Within DFT-PBE, a sheet of GeBi2Te4 (space group #166) (1-layer slab) is found to have a calculated E_gap of 1.0 eV. In experiments on bulk GeBi2Te4 (trigonal, R-3m), the band gap is 0.19 eV.